Computed values

At the r2SCAN+rVV10 level, a free-standing (110) film of 10 cation layers cut from monoclinic (P21/c) Hf0.5Zr0.5O2 (Hf and Zr in alternate planes, bare) (remark: not checked against measurements) shows a mean cation Bader charge QB in cation layer 7 from the higher-vacuum-level side of 2.66 e, a mean cation Bader charge QB in cation layer 8 from the higher-vacuum-level side of 2.66 e, a mean cation Bader charge QB in cation layer 9 from the higher-vacuum-level side of 2.64 e and a mean cation Bader charge QB in cation layer 10 from the higher-vacuum-level side of 2.58 e.